harmonic transition-state theory on optB88-vdW//rev-vdW-DF2 predicts that the reaction Ru(C6H6)(chd)* → Ru(cyclo[CCHCHCHCHCH])(chd)* + H* on Ru(0001) precovered with 2.5 CN per nm² (1.59 nm² cell, chd: 1,3-cyclohexadiene) (remark: the same calculation in rev-vdW-DF2 missed its lab check on clean surfaces' barriers; an adsorbate's ring lies on the surface, and has nearly left its metal) has a log10 of the reverse rate coefficient in s⁻¹ per surface site at 300 °C, for unit coverages of the reacting species of -16.1.
harmonic transition-state theory on r²SCAN+rVV10//rev-vdW-DF2 predicts that the reaction CH3CH2OH* → CH2CH2OH* + H* on Mo(110) precovered with 10.7 O per nm² (1.12 nm² cell) (remark: the same calculation in rev-vdW-DF2 missed its lab check on clean surfaces' barriers; the layer rearranges into a lower form than its reference; the layer has a lower arrangement that the search missed; the layer rearranges into a higher form than its reference, and a lower one may exist) has a log10 of the reverse rate coefficient in s⁻¹ per surface site at 300 °C, for unit coverages of the reacting species of 3.5.
harmonic transition-state theory on r²SCAN+rVV10//rev-vdW-DF2 predicts that Si2H6(ads) → SiH3SiH2(ads) + H(ads) on Si-terminated CoSi2(111), SiCl-precovered at 5.4 nm⁻² (simulation cell of 1.12 nm² in the surface plane) (remark: the same calculation in rev-vdW-DF2 missed its lab check on clean surfaces' barriers; an adsorbed state may be short-lived) has a log10 of the reverse rate coefficient in s⁻¹ per surface site at 300 °C, for unit coverages of the reacting species of -0.6.